First-principles data

HSE gives Fr2Al2Sb2O7 (P-3m1) a theoretical least direct gap of 4.84 eV, a theoretical band gap with spin-orbit coupling of 4.75 eV and a theoretical least direct gap with spin-orbit coupling of 4.81 eV.

r²SCAN+rVV10 predicts that monoclinic CsCuHgS2 (P2/c, No. 13) has an electrons per atom (filled shells, S 3p) of 5.1 and a band centre from the valence band top (filled shells, S 3p) of -2.54 eV.

r²SCAN+rVV10 gives rhombohedral Li2AgScI6 (R3, No. 146) a hole mass (in the ab plane) of 2.6 m_e and a hole mass (along c) of 3.8 m_e.

r²SCAN predicts that tetragonal Ca2Pd4ZnSi3 (P-4m2, No. 115) has a states at the Fermi level of 0.46 per eV per atom.

r²SCAN gives rhombohedral K3AsO3S (R3c, No. 161) an electron density of states mass of 0.48 m_e, an effective density of conduction states at 300 K of 8.4e+18 per cm³, a distance to the next conduction band of 0.84 eV, a hole mass of 23 m_e, a hole density of states mass of 23 m_e and an effective density of valence states at 300 K of 2.8e+21 per cm³.

r²SCAN predicts that tetragonal RhIr2Ga4 (I4/mmm, No. 139) has a reflectance (450 nm) of 55 %, a reflectance (550 nm) of 53 %, a reflectance (633 nm) of 50 % and a reflectance (650 nm) of 49 %.

r²SCAN gives monoclinic LiSbP4O12 (C2/c, No. 15) an electrons per atom (filled shells, O 2p) of 5.0 and a band centre from the valence band top (filled shells, O 2p) of -3.52 eV.

r²SCAN predicts that hexagonal YCu3Zn2 (P6/mmm, No. 191) has a formation energy of -0.26 eV per atom.

r²SCAN+rVV10 gives La2AuGaSe5 (Cmc21) a hole mass (along a) of 0.65 m_e, a hole mass (along b) of 1.1 m_e and a hole mass (along c) of 1.5 m_e.

r²SCAN+U gives orthorhombic BiNiB3O7 (Aem2, No. 39) an elastic constant (C11) of 319 GPa, an elastic constant (C12) of 74.4 GPa, an elastic constant (C13) of 61.4 GPa, an elastic constant (C22) of 382 GPa, an elastic constant (C23) of 95.7 GPa and an elastic constant (C33) of 301 GPa.

r²SCAN+U+rVV10 gives MoAs2O7 (P21/c) a mean Bader charge (Mo) of 2.79 e, a mean Bader charge (As) of 2.40 e and a mean Bader charge (O) of -1.09 e.

r²SCAN gives monoclinic In5Ga4Sn (Cm, No. 8) a formation energy of 0.08 eV per atom.

HSE gives trigonal AcIn(PO4)2 (P-3, No. 147) a theoretical band gap of 6.28 eV.

r²SCAN+rVV10 predicts that trigonal As (P-3m1, No. 164) has a plasma frequency of 1.66 eV, a rms Fermi velocity of 4.96 ×10⁵ m/s, a resistivity times mean free path of 91.3 ×10⁻¹⁶ Ω m², a lowest plasma frequency of 1.59 eV, a highest plasma frequency of 1.81 eV and a resistivity times mean free path along best axis of 82.3 ×10⁻¹⁶ Ω m².

r²SCAN+U+rVV10 predicts that CdMn5Cl12 (C2/m) has an electron mass (along b) of 1.3 m_e and an electron mass (along a) of 1.3 m_e.

r²SCAN predicts that Mg2Pd6Au (P42/mnm) has a reflectance (450 nm) of 55 %, a reflectance (550 nm) of 57 %, a reflectance (633 nm) of 61 % and a reflectance (650 nm) of 62 %.